Simulation summary

| crystal | case | functional | remark | result |
|---|---|---|---|---|
| wurtzite CoO(0001) with 5.7 bridging OH per nm² (a model of cobalt's native oxide) | reaction C4H12NSi* + H2 → C4H13NSi + H* at a full inhibitor layer of bis(dimethylamino)dimethylsilane (bound by SiMe2(NMe2)2 + H* → SiC4H12N* + C2H7N; 2.8 per nm²), 1.40 nm² cell, gas at 10 Pa | transition-state theory on HSE06-D3(BJ)//r2SCAN+rVV10 | r2SCAN+rVV10 missed its lab check on layers' densities and losses; a higher saddle may lie on the way; with estimated vibrations | log10(r_net / s⁻¹) per site at 150 °C, competing reactions neglected -23.3; log10(r_net / s⁻¹) per site at 250 °C, competing reactions neglected -18.3; log10(r_net / s⁻¹) per site at 350 °C, competing reactions neglected -14.9; log10(r_net / s⁻¹) per site at 450 °C, competing reactions neglected -12.4 |
| bare Co(0001) slab | reaction Hf(NMe2)4 → Hf(NMe2)3* + NMe2* (Hf(NMe2)4 = tetrakis(dimethylamido)hafnium) at a full inhibitor layer of butylphosphonic acid (bound by BuPO3H2 → PC4H10O3* + ½ H2; 5.4 per nm²), less one molecule per cell,, supercell area 1.47 nm², p_gas = 10 Pa | transition-state theory on rev-vdW-DF2//r2SCAN+rVV10 | not checked against measurements; a structure isn't fully relaxed; from a constrained structure, not a true saddle; the final products' energy is unknown; the inhibitors move aside, over an unknown barrier; with estimated vibrations | log10(r_net / s⁻¹) per site at 150 °C, competing reactions neglected -67.0; log10(r_net / s⁻¹) per site at 250 °C, competing reactions neglected -55.2; log10(r_net / s⁻¹) per site at 350 °C, competing reactions neglected -47.2 |
| native oxide of molybdenum, modeled as amorphous MoO3 with 4.1 OH per nm² | reaction MoCl5 → MoCl4* + Cl* at a full inhibitor layer of (dimethylamino)trimethylsilane (bound by SiMe3(NMe2) + H* → SiC3H9* + C2H7N; 2.7 per nm²), less one molecule per cell,, supercell area 1.46 nm², p_gas = 10 Pa | transition-state theory on r2SCAN+rVV10 | not checked against measurements; a structure isn't fully relaxed; a surface atom is drawn up, over an unknown barrier; from a constrained structure, not a true saddle; one patch of a glass that a learned potential made; the product can fall back, so it assumes a further step that takes 1 s; with estimated vibrations | log10(r_net / s⁻¹) per site at 250 °C, competing reactions neglected -7.2; log10(r_net / s⁻¹) per site at 400 °C, competing reactions neglected -8.6; log10(r_net / s⁻¹) per site at 550 °C, competing reactions neglected -9.5 |
| amorphous SiO2 with 4.1 OH per 100 Å² of surface | reaction O-H* + Cu(dmap)2 → O-Cu(dmap)* + Hdmap (Cu(dmap)2 = bis(1-dimethylamino-2-propoxo)copper) at a full inhibitor layer of (dimethylamino)trimethylsilane (bound by SiMe3(NMe2) + H* → SiC3H9* + C2H7N; 2.8 per nm²), less one molecule per cell,, supercell area 1.45 nm², p_gas = 10 Pa | transition-state theory on ωB97M-V//r2SCAN+rVV10 | not checked against measurements; an unconfirmed saddle; one patch of a glass that a learned potential made; the slab has a lower form; with estimated vibrations | log10(r_net / s⁻¹) per site at 150 °C, competing reactions neglected 0.3; log10(r_net / s⁻¹) per site at 250 °C, competing reactions neglected 0.4; log10(r_net / s⁻¹) per site at 350 °C, competing reactions neglected 0.0 |
| bare Ru(0001) slab | reaction AlHMe2 → AlHMe* + Me* (AlHMe2 = hydridodimethylaluminium), supercell area 1.01 nm², p_gas = 10 Pa | transition-state theory on optB88-vdW//r2SCAN+rVV10 | r2SCAN+rVV10 missed its lab check on sticking probabilities; an upper limit; no saddle was found; other bonds change too | log10(r_net / s⁻¹) per site at 150 °C, competing reactions neglected 4.5; log10(r_net / s⁻¹) per site at 250 °C, competing reactions neglected 4.5; log10(r_net / s⁻¹) per site at 350 °C, competing reactions neglected 4.4; log10(r_net / s⁻¹) per site at 450 °C, competing reactions neglected 4.4 |
| amorphous WO3, OH coverage 4.1 nm⁻² (native WOx model) | reaction [C4H9O3P]H* + HfCl4 → [C4H9O3P]HfCl3* + HCl at a full inhibitor layer of butylphosphonic acid (bound by BuPO3H2 + OH* → PC4H10O3* + H2O; 1.4 per nm²), supercell area 1.46 nm², p_gas = 10 Pa | transition-state theory on r2SCAN+rVV10 | not checked against measurements; an unconfirmed saddle; one patch of a glass that a learned potential made; with estimated vibrations | log10(r_net / s⁻¹) per site at 150 °C, competing reactions neglected 4.2; log10(r_net / s⁻¹) per site at 250 °C, competing reactions neglected 4.1; log10(r_net / s⁻¹) per site at 350 °C, competing reactions neglected 4.1 |
| hydroxylated monoclinic HfO2(-111) slab with a terminal OH density of 2.3 nm⁻² and a bridging OH density of 2.3 nm⁻² | reaction Mo(CO)6 → MoC6O6* (in which the surface's O-H bond parts), supercell area 1.31 nm², p_gas = 10 Pa | transition-state theory on r2SCAN+rVV10 | this method missed its lab check on sticking probabilities; the product can fall back, so it assumes a further step that takes 1 s | log10(r_net / s⁻¹) per site at 150 °C, competing reactions neglected -2.1; log10(r_net / s⁻¹) per site at 250 °C, competing reactions neglected -4.6; log10(r_net / s⁻¹) per site at 350 °C, competing reactions neglected -6.3; log10(r_net / s⁻¹) per site at 450 °C, competing reactions neglected -7.5 |
| bare Cu(111) slab | reaction [C2H3O2]* + HfI4 → I* + [C2H3O2]HfI3* at a full inhibitor layer of acetic acid (bound by AcOH → C2H3O2* + ½ H2; 6.7 per nm²), supercell area 1.48 nm², p_gas = 10 Pa | transition-state theory on optB88-vdW//r2SCAN+rVV10 | not checked against measurements; a product has no bond to the surface, and might desorb; from a constrained structure, not a true saddle; the top may be a constrained point on the way into the layer; with estimated vibrations | log10(r_net / s⁻¹) per site at 150 °C, competing reactions neglected 0.7; log10(r_net / s⁻¹) per site at 250 °C, competing reactions neglected 0.3; log10(r_net / s⁻¹) per site at 350 °C, competing reactions neglected -0.5 |
| β-Si3N4(0001) functionalized with Si-H (6.0 nm⁻²) and NH (6.0 nm⁻²) | reaction N-H* + Ru(EtCp)2 → N-Ru(EtCp)* + EtCpH (Ru(EtCp)2 = bis(ethylcyclopentadienyl)ruthenium), supercell area 1.50 nm², p_gas = 10 Pa | transition-state theory on optB88-vdW//r2SCAN+rVV10 | r2SCAN+rVV10 missed its lab check on sticking probabilities; other bonds change too; with estimated vibrations | log10(r_net / s⁻¹) per site at 150 °C, competing reactions neglected -24.6; log10(r_net / s⁻¹) per site at 250 °C, competing reactions neglected -20.1; log10(r_net / s⁻¹) per site at 350 °C, competing reactions neglected -17.0; log10(r_net / s⁻¹) per site at 450 °C, competing reactions neglected -14.7 |
| clean TiN(100) | reaction [C2H5O]* + HfCl4 → Cl* + [C2H5O]HfCl3 at a full inhibitor layer of ethanol (bound by EtOH → C2H5O* + ½ H2; 6.7 per nm²), less one molecule per cell,, supercell area 1.78 nm², p_gas = 10 Pa | transition-state theory on optB88-vdW//r2SCAN+rVV10 | not checked against measurements; from a constrained structure, not a true saddle; in the adsorbed product the ligand only bridges to the surface; the constraint may raise the top; the products lie above the transition state; with estimated vibrations | log10(r_net / s⁻¹) per site at 150 °C, competing reactions neglected 0.3; log10(r_net / s⁻¹) per site at 250 °C, competing reactions neglected 0.0; log10(r_net / s⁻¹) per site at 350 °C, competing reactions neglected -0.1 |
| Si(100)-(2×1), with one H on each dimer atom, carrying the product of MoOF4 → MoOF4* (with new covalent bonds, with further changes of bonds) | reaction MoF4(μ-O)* + H2 → MoHF3(μ-O)* + HF, supercell area 1.18 nm², p_gas = 10 Pa | transition-state theory on r2SCAN+rVV10 | not checked against measurements; a higher saddle may lie on the way; other bonds change too; the precursor's own reaction is doubtful; the saddle may be that of another motion | log10(r_net / s⁻¹) per site at 150 °C, competing reactions neglected -4.8; log10(r_net / s⁻¹) per site at 250 °C, competing reactions neglected -3.0; log10(r_net / s⁻¹) per site at 350 °C, competing reactions neglected -1.7; log10(r_net / s⁻¹) per site at 450 °C, competing reactions neglected -0.8 |
| hydroxylated monoclinic ZrO2(-111), with 4.5 bridging OH per nm², carrying the product of O-H* + MoO2(acac)2 → O-MoO2(acac)* + Hacac | reaction MoO2(acac)* + H2 → MoHO(OH)(acac)*, 1.33 nm² cell, gas at 10 Pa | transition-state theory on optB88-vdW//r2SCAN+rVV10 | not checked against measurements; the product can fall back, so it assumes a further step that takes 1 s; with estimated vibrations | log10(r_net / s⁻¹) per site at 150 °C, competing reactions neglected -18.5; log10(r_net / s⁻¹) per site at 250 °C, competing reactions neglected -17.1; log10(r_net / s⁻¹) per site at 350 °C, competing reactions neglected -16.2; log10(r_net / s⁻¹) per site at 450 °C, competing reactions neglected -15.6 |
| bare cubic-phase TaN(100) with a distortion | reaction Hf(NEtMe)4 → C12H31HfN4* + H* (by C-H scission, with the H going to the surface's N; Hf(NEtMe)4 = tetrakis(ethylmethylamido)hafnium), supercell area 1.54 nm², p_gas = 10 Pa | transition-state theory on rev-vdW-DF2//r2SCAN+rVV10 | this method missed its lab check on sticking probabilities; a structure isn't fully relaxed; its electronic state is in doubt; the ideal slab's distortion is peculiar to this cell; with estimated vibrations | log10(r_net / s⁻¹) per site at 150 °C, competing reactions neglected 1.8; log10(r_net / s⁻¹) per site at 250 °C, competing reactions neglected 3.6; log10(r_net / s⁻¹) per site at 350 °C, competing reactions neglected 4.0; log10(r_net / s⁻¹) per site at 450 °C, competing reactions neglected 3.9 |
| bare Mo(110) | reaction Ru(EtCp)(dmpd) → Ru(dmpd)* + EtCp* (Ru(EtCp)(dmpd) = (2,4-dimethylpentadienyl)(ethylcyclopentadienyl)ruthenium), 1.12 nm² cell, gas at 10 Pa | transition-state theory on r2SCAN+rVV10 | this method missed its lab check on sticking probabilities; a higher saddle may lie on the way; crowded by its periodic images; the adsorbed molecule has a nearly broken bond; with estimated vibrations | log10(r_net / s⁻¹) per site at 150 °C, competing reactions neglected -18.5; log10(r_net / s⁻¹) per site at 250 °C, competing reactions neglected -12.5; log10(r_net / s⁻¹) per site at 350 °C, competing reactions neglected -8.5; log10(r_net / s⁻¹) per site at 450 °C, competing reactions neglected -5.5 |
| bare Rh(111) slab | reaction HfCl4 → HfCl4* (between the inhibitors) at a full inhibitor layer of (dimethylamino)trimethylsilane (bound by SiMe3(NMe2) → SiC5H14N* + ½ H2; 2.0 per nm²), supercell area 0.99 nm², p_gas = 10 Pa | transition-state theory on rev-vdW-DF2//r2SCAN+rVV10 | not checked against measurements; from a constrained structure, not a true saddle; its electronic state is in doubt; r2SCAN+rVV10's magnetism here may be an artefact; the inhibitors move aside, over an unknown barrier; the top may be a constrained point on the way into the layer; with estimated vibrations | log10(r_net / s⁻¹) per site at 150 °C, competing reactions neglected -2.2; log10(r_net / s⁻¹) per site at 250 °C, competing reactions neglected -1.8; log10(r_net / s⁻¹) per site at 350 °C, competing reactions neglected -1.9 |
| bare TiSi2 (C54) (001) | reaction MoO2Cl2 → MoO2Cl* + Cl* at a full inhibitor layer of bis(dimethylamino)dimethylsilane (bound by SiMe2(NMe2)2 → SiC4H12N* + C2H6N*; 1.3 per nm²), supercell area 1.57 nm², p_gas = 10 Pa | transition-state theory on optB88-vdW//r2SCAN+rVV10 | not checked against measurements; an upper limit; the slab has a lower form; with estimated vibrations | log10(r_net / s⁻¹) per site at 250 °C, competing reactions neglected 4.2; log10(r_net / s⁻¹) per site at 400 °C, competing reactions neglected 4.2; log10(r_net / s⁻¹) per site at 550 °C, competing reactions neglected 4.1 |